Simulation summary

Crystal	Symmetry	System	Method	Remark	Result
VO2F	P4/mmm	-	DFT (PBEsol)	-	DOS near E_F (about ±0.2 eV) 0.297 states/eV per atom; average electron speed at the Fermi level 3.038 10⁵ m/s
YVCoAu	Amm2	at 10 GPa	SevenNet-0 (machine-learned potential)	doubtful: it relaxed to a cell whose proportions differ from the given one's by over 8%	average volume per atom 16.9 Å3/atom
HfSnO4	Cmmm	+1.6% biaxial strain in the (100) plane	GW (G₀W₀@PBE)	-	computed direct band gap 3.461 eV
Bi4O4TeSe	Cmmm	-	PBEsol+D3	doubtful: the gap is so narrow that the bands may be crossed or inverted	computed direct band gap 0.920 eV
W3ZrS4Se4	P-6m2	+2.4% biaxial strain in the (0001) plane, other dimensions held	optB88-vdW	-	DOS near E_F (about ±0.4 eV) 0.175 states/eV per atom; strain energy 14.43 meV/atom; average in-plane stress (tensile positive) 4.624 GPa
FeCo2Sn3	Cmmm	-	DFT (PBEsol)	-	E_form -0.11 eV atom⁻¹
ordered PdGe0.5Si0.5	Pmc2_1	-	PET-OMat-S (machine-learned potential)	without LO-TO splitting	highest optical phonon frequency at Γ 327 cm^-1
ordered In0.75Ga0.25P	R3m	-2.4% biaxial strain in (0001), no Poisson relaxation	DFT (PBEsol)	-	average nearest-neighbor distance 2.433 Å; shortest center-to-vertex distance in the P coordination polyhedron 2.329 Å; maximum first-shell bond length around phosphorus 2.521 Å
TaRu2Ag	Fm-3m	pressurized to 5 GPa	MACE-MPA-0 (machine-learned potential)	-	average volume per atom 15.4 Å3/atom
ordered Ga0.75Al0.25P0.75As0.25	Cm	+3% (010) biaxial strain	MACE-MPA-0 (machine-learned potential)	-	strain energy 18.86 meV/atom; average in-plane stress (tensile positive) 4.527 GPa
RbWAs2F	P4/mmm	-	PET-MAD-S 1.6 (machine-learned potential)	-	average volume per atom 21.4 Å3/atom
ZnGeN2	P3m1	+1.6% biaxial strain in the (10-10) plane	revPBE+D3(BJ)	-	average in-plane stress (tensile positive) 4.603 GPa
RbTlO	P4/nmm	-	DFT (PBEsol)	without LO-TO splitting	highest optical phonon frequency at Γ 542 cm^-1
CuAu-ordered In0.5Ga0.5P	-	-	SevenNet-l3i5 (machine-learned potential)	-	softest optical mode frequency at q = 0 (negative if unstable) 94.71 cm^-1
CdZn2S3	Imm2	-	PET-OMat-S+D3(BJ) (machine-learned potential)	-	average volume per atom 21.2 Å3/atom
Mn3FeNi12	P4/mmm	-	SevenNet-l3i5 (machine-learned potential)	without LO-TO splitting	highest optical phonon frequency at Γ 281 cm^-1
TiGeSi	Fdd2	pressurized to 1.5 GPa	DFT-LDA	-	DOS near E_F (about ±0.2 eV) 0.369 states/eV per atom
LaYAl2O6	R32	-1.5% (0001) biaxial strain	DFT (PBE)	-	lattice parameter along the a axis 5.282 Å; c 13.10 Å; mass per unit volume 5.947 g/cm3; average nearest-neighbor distance 1.985 Å; shortest center-to-vertex distance in the O coordination polyhedron 1.890 Å; maximum first-shell bond length around oxygen 1.912 Å
ZnCu2	I4/mmm	-	DFT (PBE)	-	average volume per atom 12.7 Å3/atom
MgZnCl4	P2/m	-	PBE+D3(BJ)	-	E_form -1.59 eV atom⁻¹
Zr2HfGeO8	Cm	-	GLLB-SC	-	computed electronic band gap 6.21 eV
TaSiC2	P3m1	+0.5% (10-10) biaxial strain	RPBE	-	DOS near E_F (about ±0.4 eV) 0.322 states/eV per atom
ordered In0.5Ga0.5Se0.5Te0.5	R3m	+3% (0001) biaxial strain	PET-OMAD-S+D3(BJ) (machine-learned potential)	-	strain energy 12.89 meV/atom; average in-plane stress (tensile positive) 2.336 GPa
WNbS3Te	P3m1	-	PBE+D3(BJ)	-	E_form -0.81 eV atom⁻¹